Task: estimate the r2SCAN meta-GGA result for B impurity at the Σ9 (114)[1-10] symmetric tilt grain boundary in body-centered cubic Mo (one solute atom per 0.84 nm²) (remark: not checked against measurements).
Answer: free-surface segregation energy from an interstitial site in bulk Mo (negative if bound), solute left where the cleavage finds it -2.97 eV